Calculated properties

crystal  case  functional  remark  result
amorphous In-Ga oxide (In:Ga = 1:1)  hydroxyl's O at an O vacancy holding two H (charge +2)  DFT (r2SCAN)  such values missed their lab check; a learned potential made the glass; some sites aren't minima in HSE06  ¹⁷O C_Q magnitude (mean of 8 sites) 6.11 MHz; minimum magnitude of the ¹⁷O quadrupolar coupling constant C_Q over 8 sites 5.15 MHz; max abs(C_Q) of ¹⁷O over 8 sites 7.36 MHz; site-to-site variation in the absolute ¹⁷O quadrupole coupling constant C_Q (1σ, 8 sites) 0.87 MHz
In₂O₃ with an amorphous structure  hydroxyl's O at interstitial H (charge -1; with two electrons trapped on metals)  DFT (r2SCAN)  such values missed their lab check; a learned potential made the glass; most sites may ionize in a larger cell; some sites aren't minima in HSE06; most sites include a lasting rearrangement of the glass; most sites are probably less stable than at charge +1  ¹⁷O C_Q magnitude (mean of 35 sites) 5.06 MHz; minimum magnitude of the ¹⁷O quadrupolar coupling constant C_Q over 35 sites 2.62 MHz; max abs(C_Q) of ¹⁷O over 35 sites 6.87 MHz; site-to-site variation in the absolute ¹⁷O quadrupole coupling constant C_Q (1σ, 35 sites) 1.18 MHz; mean ¹⁷O abs(C_Q), 4 sites bonded to 2 In 5.87 MHz; mean ¹⁷O abs(C_Q), 30 sites bonded to 3 In 5.00 MHz
amorphous InGaZnO_x (In/Ga/Zn molar ratio 10/1/1)  hydroxyl's O at interstitial H (charge -1; with two electrons trapped on metals)  HSE06 on r²SCAN geometries  such values missed their lab check; a learned potential made the glass; most sites may ionize in a larger cell; some sites aren't minima in HSE06; most sites include a lasting rearrangement of the glass; most sites are probably less stable than at charge +1  ¹⁷O C_Q magnitude (mean of 30 sites) 5.59 MHz; minimum magnitude of the ¹⁷O quadrupolar coupling constant C_Q over 30 sites 3.92 MHz; max abs(C_Q) of ¹⁷O over 30 sites 7.07 MHz; site-to-site variation in the absolute ¹⁷O quadrupole coupling constant C_Q (1σ, 30 sites) 0.84 MHz; mean ¹⁷O abs(C_Q), 7 sites bonded to 2 In 5.76 MHz; ¹⁷O NMR quadrupolar coupling magnitude abs(C_Q), averaged over the 3 sites with 2 O–In and 1 O–Ga bonds each 5.62 MHz
amorphous In-Ga-Zn oxide (In:Ga:Zn = 1:1:2)  O atom (of those within 4 Å) whose 1s level changes most at an O vacancy holding one H (charge +1)  DFT (r2SCAN)  such values missed their lab check; a learned potential made the glass; some sites include a lasting rearrangement of the glass  ¹⁷O C_Q magnitude (mean of 24 sites) 3.62 MHz; minimum magnitude of the ¹⁷O quadrupolar coupling constant C_Q over 24 sites 1.75 MHz; max abs(C_Q) of ¹⁷O over 24 sites 5.98 MHz; site-to-site variation in the absolute ¹⁷O quadrupole coupling constant C_Q (1σ, 24 sites) 1.33 MHz; ¹⁷O NMR quadrupolar coupling magnitude abs(C_Q), averaged over the 3 sites with 1 O–Ga and 2 O–Zn bonds each 4.57 MHz; ¹⁷O NMR quadrupolar coupling magnitude abs(C_Q), averaged over the 3 sites with 1 O–Ga and 3 O–Zn bonds each 3.07 MHz